| crystal | space group | case | functional | remark | result | experiment |
|---|---|---|---|---|---|---|
| C₆H₇NSe₃ | P2₁/m | - | DFT (r2SCAN) | doubtful | hole conductivity effective mass (directional harmonic mean) 1.292 m₀ | - |
| R-niobium pentoxide | - | (100) plane strained biaxially by +1.5% | AM05 | - | hole conductivity effective mass (directional harmonic mean) 2.030 m₀; strain energy 3.948 meV/atom; half-trace of the in-plane stress tensor (compression negative) 3.135 GPa | - |
| germanium diselenide (GeSe₂) | Fdd2 | sheared by +3.6% between the [100] and [010] axes | DFT (PBEsol) | - | hole conductivity effective mass (directional harmonic mean) 3.627 m₀; strain energy 1.409 meV/atom; shearing stress (τ) 0.429 GPa | - |
| C10H9BrClNO2 | P21 | at 4 GPa | rVV10 | doubtful | hole conductivity effective mass (directional harmonic mean) 2.833 m₀ | - |
| Ag₂GaGeO₆Y | C2 | - | DFT (PBEsol) | - | hole conductivity effective mass (directional harmonic mean) 1.579 m₀ | - |
| ordered Sn₀.₂Ge₀.₈S₀.₆Te₀.₄ | R3m | (0001) plane strained biaxially by +1.6% | TPSS | - | hole conductivity effective mass (directional harmonic mean) 0.389 m₀ | - |
| silver sulfide (Ag₂S) | Cmcm | - | PBEsol+D3(BJ) | doubtful | hole conductivity effective mass (directional harmonic mean) 0.515 m₀ | Ag2S (α, monoclinic, P21/c): hole mass 7.8 m_e (density-of-states) |
| Br₂ISc | C2/m | (001) plane strained biaxially by +1.2% | rev-vdW-DF2 | - | hole conductivity effective mass (directional harmonic mean) 0.705 m₀; strain energy 1.125 meV/atom; half-trace of the in-plane stress tensor (compression negative) 0.523 GPa | - |
| C10H16N2O8Pd | P1 | - | rVV10 | doubtful | hole conductivity effective mass (directional harmonic mean) 8.979 m₀ | - |
| C₂H₄N₂NiO₄ | P2₁/c | - | rVV10 | not the ground state; doubtful | hole conductivity effective mass (directional harmonic mean) 5.614 m₀ | - |
| FH₇Lu₈O₈ | R3m | at 20 gigapascals | DFT (r2SCAN) | - | hole conductivity effective mass (directional harmonic mean) 1.290 m₀ | - |
| wurtzite cadmium sulfide | P6₃mc | - | rSCAN | - | hole conductivity effective mass (directional harmonic mean) 0.389 m₀ | hole mass 0.8 m_e (300 K) |
| calcium indium sulfide (CaIn₂S₄) | I422 | - | MS2 | - | hole conductivity effective mass (directional harmonic mean) 0.813 m₀ | - |
| Na2ZnSiSe4 | I-4 | at 2 GPa | vdW-DF | - | hole conductivity effective mass (directional harmonic mean) 0.548 m₀ | - |
| MgPSbSn | I2₁2₁2₁ | - | DFT (PBEsol) | - | hole conductivity effective mass (directional harmonic mean) 0.144 m₀ | - |
| CH₆BF₄N₃ | R3m | - | GAM | doubtful | hole conductivity effective mass (directional harmonic mean) 4.051 m₀ | - |
| BaFGeSc | P4/nmm | - | GLLB-SC | doubtful | hole conductivity effective mass (directional harmonic mean) 3.354 m₀ | - |
| ScSe₃Si | P3̄1m | - | r²SCAN+D3(BJ) | - | hole conductivity effective mass (directional harmonic mean) 1.538 m₀; polycrystalline shear modulus in the Voigt-Reuss-Hill approximation 19.82 GPa; polycrystalline Young's modulus (Hill) 49.13 GPa; elastic stiffness constant C11 107.3 GPa; elastic stiffness constant C12 25.11 GPa | - |
| PbBeZn2Te4 | P3m1 | - | r²SCAN+D3(BJ) | - | hole conductivity effective mass (directional harmonic mean) 0.353 m₀ | - |
| C₁₈Cl₁₂ | C2/c | - | DFT (LDA) | - | hole conductivity effective mass (directional harmonic mean) 5.200 m₀ | - |
| LaPS | Pnma | +1.5% [100] uniaxial strain | DFT (r2SCAN) | - | hole conductivity effective mass (directional harmonic mean) 2.010 m₀; strain energy 1.911 meV/atom; stress along the uniaxial loading direction (positive for tension) 1.773 GPa | - |
| Sb2O3 | P21/m | at 6 GPa | r²SCAN+D3(BJ) | doubtful | hole conductivity effective mass (directional harmonic mean) 0.820 m₀ | - |
| Ba₂GaInO₅ | Cm | - | SG4 | - | hole conductivity effective mass (directional harmonic mean) 3.819 m₀ | - |
| MgS₄Se₂Zn₅ | P3m1 | at 1 gigapascals | DFT (PBEsol) | - | hole conductivity effective mass (directional harmonic mean) 0.394 m₀ | - |